Simulation summary

Calculations on a Zn atom (bonded to 4 O at 1.93 to 2.07 Å) in In-Zn-O in the amorphous phase (In:Zn at. ratio 1:2) (pristine, quenched model 5) with r²SCAN (remark: such values missed their lab check; a learned potential made the glass) yield a ⁶⁷Zn quadrupolar coupling constant C_Q of -16.2 MHz and an asymmetry ηQ of the quadrupole coupling tensor of 0.57.
With HSE06 on r²SCAN geometries, we obtain for a Zn atom (bonded to 4 O; to 5 O without the defect; 2.46 Å from the defect) at an O vacancy holding two H (charge 0; as two H on metals; the missing O was bonded to 2 Ga and 2 Zn; nearest metals Ga at 2.2 Å, Ga at 2.4 Å, Zn at 2.5 Å, Zn at 2.6 Å and Ga at 3.6 Å) in Ga-Zn-O in the amorphous phase (Ga:Zn at. ratio 2:1) (remark: such values missed their lab check; a learned potential made the glass) a ⁶⁷Zn quadrupolar coupling constant C_Q of -25.3 MHz.
With r²SCAN, we obtain for a Zn atom (bonded to 4 O; 2.41 Å from the defect) at interstitial H (charge +1; as a hydroxyl; nearest metals Ga at 2.2 Å, Zn at 2.4 Å, Ga at 2.7 Å, In at 2.8 Å and In at 2.9 Å) in amorphous mixed oxide of indium, gallium and zinc in the atomic proportions 1:4:1 (remark: such values missed their lab check; a learned potential made the glass) a ⁶⁷Zn quadrupolar coupling constant C_Q of -19.7 MHz and an asymmetry ηQ of the quadrupole coupling tensor of 0.70.
With LAK on r²SCAN geometries, we obtain for a Zn atom (bonded to 4 O; 3.44 Å from the defect) at interstitial H (charge +1; as a hydroxyl; nearest metals In at 2.4 Å, In at 2.6 Å, Ga at 3.0 Å, In at 3.1 Å and In at 3.3 Å) in amorphous mixed oxide of indium, gallium and zinc in the atomic proportions 3:2:1 (remark: such values missed their lab check; a learned potential made the glass) a ⁶⁷Zn quadrupolar coupling constant C_Q of -18.3 MHz.
Calculations on a Zn atom (bonded to 5 O; 3.73 Å from the defect) at an O vacancy with one H 2.1 Å away (charge -1; as H on metal; the missing O was bonded to 1 Ga and 2 Zn; the metals nearest to the vacant site are Ga at 1.5 Å, Zn at 1.6 Å, Zn at 1.9 Å, Ga at 3.3 Å and Zn at 3.4 Å) in amorphous mixed oxide of indium, gallium and zinc in the atomic proportions 1:1:4 with LAK on r²SCAN geometries (remark: such values missed their lab check; a learned potential made the glass; it may ionize in a larger cell; metals trap two of the electrons, and in HSE06 such forms are almost never as stable as charge +1) yield a ⁶⁷Zn quadrupolar coupling constant C_Q of 17.5 MHz.
With HSE06 on r²SCAN geometries, we obtain for a Zn atom (bonded to 4 O at 1.91 to 2.06 Å) in In-Zn-O in the amorphous phase (In:Zn at. ratio 1:5) (pristine, quenched model 5) (remark: such values missed their lab check; a learned potential made the glass) a ⁶⁷Zn quadrupolar coupling constant C_Q of 16.6 MHz.
With LAK on r²SCAN geometries, we obtain for a Zn atom (bonded to 4 O; 2.28 Å from the defect) at interstitial H (charge +1; as a hydroxyl; nearest metals Zn at 2.3 Å, Zn at 2.4 Å, Zn at 2.5 Å, Ga at 2.8 Å and Zn at 2.8 Å) in amorphous mixed oxide of indium, gallium and zinc in the atomic proportions 1:3:6 (remark: such values missed their lab check; a learned potential made the glass) a ⁶⁷Zn quadrupolar coupling constant C_Q of 37.3 MHz.
With HSE06 on r²SCAN geometries, we obtain for a Zn atom (bonded to 4 O; 2.56 Å from the defect) at interstitial H (charge +1; as a hydroxyl; nearest metals Zn at 2.4 Å, Zn at 2.6 Å, Zn at 3.1 Å, Ga at 3.1 Å and Zn at 3.1 Å) in Ga-Zn-O in the amorphous phase (Ga:Zn at. ratio 1:5) (remark: such values missed their lab check; a learned potential made the glass) a ⁶⁷Zn quadrupolar coupling constant C_Q of 17.5 MHz.
With HSE06 on r²SCAN geometries, we obtain for a Zn atom (bonded to 5 O; 3.89 Å from the defect) at an O vacancy holding two H (charge +2; as one H on metal and a hydroxyl; the missing O was bonded to 4 In; nearest metals In at 1.9 Å, In at 2.0 Å, In at 2.4 Å, In at 2.6 Å and In at 3.3 Å) in In-Zn-O in the amorphous phase (In:Zn at. ratio 2:1) (remark: such values missed their lab check; a learned potential made the glass; includes a lasting rearrangement of the glass) a ⁶⁷Zn quadrupolar coupling constant C_Q of 23.2 MHz.
Calculations on a Zn atom (bonded to 4 O; 3.23 Å from the defect) at an O vacancy (charge 0; the missing O was bonded to 1 Ga and 3 Zn; nearest metals Ga at 1.4 Å, Zn at 1.6 Å, Zn at 2.2 Å, Zn at 2.3 Å and Zn at 3.2 Å) in Ga-Zn-O in the amorphous phase (Ga:Zn at. ratio 1:2) with r²SCAN (remark: such values missed their lab check; a learned potential made the glass) yield a ⁶⁷Zn quadrupolar coupling constant C_Q of 14.2 MHz and an asymmetry ηQ of the quadrupole coupling tensor of 0.51.
With HSE06 on r²SCAN geometries, we obtain for a Zn atom (bonded to 4 O; 3.42 Å from the defect) at an O vacancy holding two H (charge 0; as two H on metals; the missing O was bonded to 3 In; nearest metals In at 1.9 Å, In at 2.3 Å, In at 2.4 Å, Zn at 3.2 Å and Zn at 3.3 Å) in In-Zn-O in the amorphous phase (In:Zn at. ratio 1:1) (remark: such values missed their lab check; a learned potential made the glass; includes a lasting rearrangement of the glass) a ⁶⁷Zn quadrupolar coupling constant C_Q of 13.8 MHz.
Calculations on a Zn atom (bonded to 4 O; 3.58 Å from the defect) at an O vacancy with one H 2.8 Å away (charge -1; as H on metal; the missing O was bonded to 3 Ga; the metals nearest to the vacant site are Ga at 1.5 Å, Ga at 1.6 Å, Ga at 2.3 Å, Ga at 2.9 Å and Ga at 3.1 Å) in Ga-Zn-O in the amorphous phase (Ga:Zn at. ratio 5:1) with r²SCAN (remark: such values missed their lab check; a learned potential made the glass; metals trap two of the electrons) yield a ⁶⁷Zn quadrupolar coupling constant C_Q of 30.8 MHz and an asymmetry ηQ of the quadrupole coupling tensor of 0.80.
Calculations on a Zn atom (bonded to 4 O; 3.00 Å from the defect) (the lower in coupling of 2 such) at interstitial H (charge -1; as a hydroxyl; nearest metals In at 2.5 Å, In at 2.5 Å, Zn at 2.9 Å, In at 2.9 Å and Zn at 3.0 Å) in amorphous mixed oxide of indium, gallium and zinc in the atomic proportions 2:1:3 with HSE06 on r²SCAN geometries (remark: such values missed their lab check; a learned potential made the glass; metals trap two of the electrons, and in HSE06 such forms are almost never as stable as charge +1; includes a lasting rearrangement of the glass) yield a ⁶⁷Zn quadrupolar coupling constant C_Q of -16.2 MHz.
With r²SCAN, we obtain for a Zn atom (bonded to 4 O; 3.96 Å from the defect) at an O vacancy (charge 0; the missing O was bonded to 3 In and 1 Zn; nearest metals In at 1.8 Å, In at 2.0 Å, Zn at 2.5 Å, In at 2.7 Å and In at 3.5 Å) in amorphous In-Zn oxide (In:Zn = 1:3) (remark: such values missed their lab check; a learned potential made the glass; it may ionize in a larger cell; the sign means little, as η is near 1) a ⁶⁷Zn quadrupolar coupling constant C_Q of 22.9 MHz and an asymmetry ηQ of the quadrupole coupling tensor of 0.91.
With HSE06 on r²SCAN geometries, we obtain for a Zn atom (bonded to 4 O at 1.99 to 2.09 Å) in amorphous mixed oxide of indium, gallium and zinc in the atomic proportions 2:1:2 (pristine, quenched model 5) (remark: such values missed their lab check; a learned potential made the glass) a ⁶⁷Zn quadrupolar coupling constant C_Q of -11.1 MHz.
Calculations on a Zn atom (bonded to 4 O; 2.66 Å from the defect) at an O vacancy (charge 0; the missing O was bonded to 1 In and 2 Ga; nearest metals In at 1.5 Å, Ga at 1.6 Å, Ga at 2.4 Å, Zn at 2.7 Å and In at 3.4 Å) in amorphous mixed oxide of indium, gallium and zinc in the atomic proportions 3:1:1 with r²SCAN (remark: such values missed their lab check; a learned potential made the glass) yield a ⁶⁷Zn quadrupolar coupling constant C_Q of -15.2 MHz and an asymmetry ηQ of the quadrupole coupling tensor of 0.78.
Calculations on a Zn atom (bonded to 4 O; 2.04 Å from the defect) at an O vacancy holding two H (charge +2; as one H on metal and a hydroxyl; the missing O was bonded to 4 Zn; nearest metals Zn at 1.9 Å, Zn at 1.9 Å, Zn at 2.0 Å, Zn at 2.0 Å and Ga at 3.6 Å) in amorphous mixed oxide of indium, gallium and zinc in the atomic proportions 5:1:6 with LAK on r²SCAN geometries (remark: such values missed their lab check; a learned potential made the glass) yield a ⁶⁷Zn quadrupolar coupling constant C_Q of 38.0 MHz.
Calculations on a Zn atom (bonded to 4 O; to 3 O without the defect; 3.67 Å from the defect) at an O vacancy (charge 0; the missing O was bonded to 2 Ga and 1 Zn; nearest metals Ga at 1.5 Å, Ga at 1.7 Å, Ga at 3.5 Å, Ga at 3.6 Å and Zn at 3.6 Å) in Ga-Zn-O in the amorphous phase (Ga:Zn at. ratio 1:1) with HSE06 on r²SCAN geometries (remark: such values missed their lab check; a learned potential made the glass; includes a lasting rearrangement of the glass) yield a ⁶⁷Zn quadrupolar coupling constant C_Q of -26.0 MHz.
With r²SCAN, we obtain for a Zn atom (bonded to 4 O; 2.66 Å from the defect) at interstitial H (charge -1; as H on metal; nearest metals In at 1.9 Å, In at 2.0 Å, Zn at 2.7 Å, In at 3.2 Å and In at 3.4 Å) in In-Zn-O in the amorphous phase (In:Zn at. ratio 5:1) (remark: such values missed their lab check; a learned potential made the glass; usually not the lowest form at this charge) a ⁶⁷Zn quadrupolar coupling constant C_Q of -13.3 MHz and an asymmetry ηQ of the quadrupole coupling tensor of 0.19.
Calculations on a Zn atom (bonded to 3 O; to 4 O without the defect; 2.27 Å from the defect) at an O vacancy (charge 0; the missing O was bonded to 2 In, 1 Ga and 1 Zn; nearest metals Ga at 1.6 Å, In at 1.9 Å, Zn at 2.3 Å, In at 2.7 Å and Ga at 3.0 Å) in amorphous mixed oxide of indium, gallium and zinc in the atomic proportions 1:1:2 with r²SCAN (remark: such values missed their lab check; a learned potential made the glass; includes a lasting rearrangement of the glass) yield a ⁶⁷Zn quadrupolar coupling constant C_Q of 39.3 MHz and an asymmetry ηQ of the quadrupole coupling tensor of 0.16.
With HSE06 on r²SCAN geometries, we obtain for a Zn atom (bonded to 4 O; 3.76 Å from the defect) at an O vacancy holding one H (charge +1; as H on metal; the missing O was bonded to 4 In; nearest metals In at 2.0 Å, In at 2.0 Å, In at 2.3 Å, In at 3.6 Å and In at 3.6 Å) in amorphous mixed oxide of indium, gallium and zinc in the atomic proportions 5:1:3 (remark: such values missed their lab check; a learned potential made the glass; the sign means little, as η is near 1) a ⁶⁷Zn quadrupolar coupling constant C_Q of 19.4 MHz.
With r²SCAN, we obtain for a Zn atom (bonded to 5 O; to 4 O without the defect; 2.52 Å from the defect) at interstitial H (charge -1; as a hydroxyl; nearest metals Ga at 2.3 Å, Zn at 2.5 Å, Zn at 3.0 Å, In at 3.2 Å and Zn at 3.4 Å) in amorphous mixed oxide of indium, gallium and zinc in the atomic proportions 1:3:2 (remark: such values missed their lab check; a learned potential made the glass; metals trap two of the electrons, and in HSE06 such forms are almost never as stable as charge +1) a ⁶⁷Zn quadrupolar coupling constant C_Q of 30.0 MHz and an asymmetry ηQ of the quadrupole coupling tensor of 0.24.